Formula, Space group, Method, Result
Li12Mg3Si4, "I-43d, no. 220", r2SCAN meta-GGA, elastic constant C11 79.4 GPa; elastic constant C12 18.3 GPa; elastic constant C44 42.8 GPa
Nb3Sb2S6, "P63/mcm, no. 193", r2SCAN meta-GGA, elastic constant C11 149 GPa; elastic constant C12 47.5 GPa; elastic constant C13 25.0 GPa; elastic constant C33 158 GPa; elastic constant C44 9.9 GPa
Ba(H2PO4)2, Pccn, r2SCAN meta-GGA, elastic constant C11 95.0 GPa; elastic constant C12 30.8 GPa; elastic constant C13 46.6 GPa; elastic constant C22 43.8 GPa; elastic constant C23 14.1 GPa; elastic constant C33 72.8 GPa
Ca2InMoO6, "P21/c, no. 14", r2SCAN+U, elastic constant C46 3.3 GPa
Lu3Ga5O12 garnet, -, r2SCAN meta-GGA, elastic constant C11 295 GPa; elastic constant C12 126 GPa; elastic constant C44 97.7 GPa
Ca2Pd2Cu, "Immm, no. 71", r2SCAN meta-GGA, elastic constant C11 126 GPa; elastic constant C12 75.7 GPa; elastic constant C13 37.3 GPa; elastic constant C22 127 GPa; elastic constant C23 40.3 GPa; elastic constant C33 110 GPa
YMnAl, Imma, r2SCAN meta-GGA, elastic constant C11 137 GPa; elastic constant C12 33.3 GPa; elastic constant C13 35.5 GPa; elastic constant C22 148 GPa; elastic constant C23 35.9 GPa; elastic constant C33 134 GPa
Ca2Os2O7, "C2, no. 5", r2SCAN meta-GGA, elastic constant C46 14.0 GPa
Ti2AsSe6, "C2/m, no. 12", r2SCAN+rVV10, elastic constant C46 17.6 GPa
LaY3Sc4O12, "Pm, no. 6", r2SCAN meta-GGA, elastic constant C44 103 GPa; elastic constant C55 84.3 GPa; elastic constant C66 83.8 GPa; elastic constant C15 8.4 GPa; elastic constant C25 -1.8 GPa; elastic constant C35 2.2 GPa
CrAl10, Fd-3m, r2SCAN meta-GGA, elastic constant C11 135 GPa; elastic constant C12 67.7 GPa; elastic constant C44 61.8 GPa
brenkite (Ca2(CO3)F2), -, r2SCAN meta-GGA, elastic constant C44 45.5 GPa; elastic constant C55 49.6 GPa; elastic constant C66 35.4 GPa
C10H7Br3N2O, "P-1, no. 2", r2SCAN+rVV10, elastic constant C45 -0.9 GPa; elastic constant C46 -1.3 GPa; elastic constant C56 1.3 GPa
Ag2Pt2O7, "Fd-3m, no. 227", r2SCAN meta-GGA, elastic constant C11 286 GPa; elastic constant C12 132 GPa; elastic constant C44 86.6 GPa
MoRu3Al2, "P4/mmm, no. 123", r2SCAN meta-GGA, elastic constant C11 341 GPa; elastic constant C12 167 GPa; elastic constant C13 198 GPa; elastic constant C33 366 GPa; elastic constant C44 134 GPa; elastic constant C66 144 GPa
PtCu2Au, "Pmmm, no. 47", r2SCAN meta-GGA, elastic constant C11 266 GPa; elastic constant C12 169 GPa; elastic constant C13 130 GPa; elastic constant C22 197 GPa; elastic constant C23 163 GPa; elastic constant C33 276 GPa
Dion–Jacobson phase CsSr2Nb3O10, -, r2SCAN meta-GGA, elastic constant C11 282 GPa; elastic constant C12 45.1 GPa; elastic constant C13 51.4 GPa; elastic constant C33 104 GPa; elastic constant C44 31.4 GPa; elastic constant C66 73.2 GPa
Ag2Zn2TeO6, "C2/m, no. 12", r2SCAN meta-GGA, elastic constant C44 5.3 GPa; elastic constant C55 6.2 GPa; elastic constant C66 49.0 GPa; elastic constant C15 1.6 GPa; elastic constant C25 6.9 GPa; elastic constant C35 24.1 GPa
C14H16N2S4, C2/c, r2SCAN+rVV10, elastic constant C44 9.2 GPa; elastic constant C55 7.8 GPa; elastic constant C66 4.5 GPa; elastic constant C15 -6.2 GPa; elastic constant C25 2.8 GPa; elastic constant C35 -1.2 GPa
C10H18N2O8Zn, "P21/c, no. 14", r2SCAN+rVV10, elastic constant C44 9.3 GPa; elastic constant C55 12.7 GPa; elastic constant C66 8.9 GPa; elastic constant C15 -2.3 GPa; elastic constant C25 -2.5 GPa; elastic constant C35 -12.1 GPa
Zr3Ti2Cu3, Immm, r2SCAN meta-GGA, elastic constant C44 17.5 GPa; elastic constant C55 39.6 GPa; elastic constant C66 37.1 GPa
Ba3SeS2, "Immm, no. 71", r2SCAN+rVV10, elastic constant C11 76.7 GPa; elastic constant C12 15.7 GPa; elastic constant C13 41.1 GPa; elastic constant C22 101 GPa; elastic constant C23 15.6 GPa; elastic constant C33 76.7 GPa
C32H32N2O2, "P-1, no. 2", r2SCAN+rVV10, elastic constant C11 13.2 GPa; elastic constant C12 14.2 GPa; elastic constant C13 8.6 GPa; elastic constant C22 52.6 GPa; elastic constant C23 15.5 GPa; elastic constant C33 20.3 GPa
TcBr2, "C2/m, no. 12", r2SCAN+rVV10, elastic constant C44 4.2 GPa; elastic constant C55 7.6 GPa; elastic constant C66 14.2 GPa; elastic constant C15 -0.8 GPa; elastic constant C25 3.1 GPa; elastic constant C35 0.9 GPa